Calculated properties

With HSE06 hybrid DFT, we obtain for Zr$_4$AsP$_3$Te$_2$Se$_2$ [#1] an excess enthalpy over a mechanical mixture of Imm2 Zr$_2$As$_2$TeSe and Imm2 Zr$_2$P$_2$TeSe of 2.445 meV per atom.